Calculations on UTc2Sb [Fm-3m] with PBE yield a calculated band gap of 0.00 eV.
With HSE06, we obtain for mercury tungsten oxide (Hg2WO4) [#15] a calculated band gap of 2.63 eV.
Calculations on Cs4BSe2I3 [#123] with HSE06 yield a calculated band gap of 4.09 eV.
Calculations on thallium strontium bromide (TlSrBr3) [#62] with r²SCAN yield a calculated band gap of 3.47 eV.
Calculations on Li2SeO4·H2O [#4] with PBE yield a calculated band gap of 4.15 eV.
Calculations on intermetallic LaMgCo4 [#186] with r²SCAN yield a calculated band gap of 0.00 eV.
With r²SCAN, we obtain for LaCrC2 [Cc] a calculated band gap of 0.00 eV.
Calculations on intermetallic LaPt3 [#221] with r²SCAN yield a calculated band gap of 0.00 eV.
Calculations on zinc molybdenum rhenium sulfide (ZnMo2Re2S8) [#44] with HSE06 yield a calculated band gap of 1.97 eV.
With PBE, we obtain for scandium hafnium oxide (Sc2Hf5O13) [#8] a calculated band gap of 4.15 eV.
Calculations on EuGaBO4 [#173] with r²SCAN yield a calculated band gap of 0.19 eV.
With r²SCAN, we obtain for intermetallic Hf9Ni11 [#87] a calculated band gap of 0.00 eV.